Computed values

Calculations on (cyclopentadienyl)tris(dimethylamido)hafnium adsorbed on a full inhibitor layer of butyl(dimethylamino)dimethylsilane (bound by SiMe2(nBu)(NMe2) → SiC8H20N* + ½ H2; 1.9 per nm²) on clean (0001) facet of Ru (1.57 nm² supercell) with r2SCAN+rVV10 yield a nearest-neighbour distance from the molecule's C to inhibitor H of 2.65 Å, a height of the precursor's Hf relative to the undisturbed layer's topmost non-H atom of 0.9 Å and a net molecular charge in the adsorbed state (Bader partitioning) of 0.00 e.